DFT results

compound, system, theory, remark, log10 of the uptake rate on Mo(110) over that on SiO2 (150 °C), log10 of the uptake rate on Mo(110) over that on SiO2 (250 °C), log10 of the uptake rate on Mo(110) over that on SiO2 (350 °C)
bare Mo(110) versus amorphous SiO2 with 4.1 OH per nm², "initial uptake of tetrakis(dimethylamido)molybdenum after the inhibitor acetylacetone (enol) (100 Pa; a full layer wherever it stays), precursor at 10 Pa", transition-state theory on rev-vdW-DF2//r²SCAN+rVV10 (no better than guessing on published processes), "this method missed its lab check on sticking probabilities; first steps on ideal surfaces, not a film's selectivity; one patch of a glass that a learned potential made; the slab has a lower form; this approach missed its lab check on selectivity; uptake on Mo(110) may be too high; uptake on SiO2 may be too high", -28.5, -24.8, -22.3